First-principles data

Q: What does ωB97M-V/SMD//B3LYP-D4 with no outer waters give for the dication [RuO(NH3)(H2O)4]²⁺ in water (octahedral structure, 2S + 1 = 3)?
A: The Ru–NH3 Wiberg bond index is 0.49, the Wiberg bond order between Ru and the oxo ligand is 1.67, the minimum ruthenium–water Wiberg bond index is 0.20 and the max Wiberg BO for Ru–aqua bonds is 0.34.

Q: What does ωB97M-V/SMD//B3LYP-D4 with no outer waters give for aqueous [Ru(NH3)(H2O)5]⁴⁺ (octahedral, triplet)?
A: The Ru–NH3 Wiberg bond index is 0.57, the minimum ruthenium–water Wiberg bond index is 0.38 and the max Wiberg BO for Ru–aqua bonds is 0.52.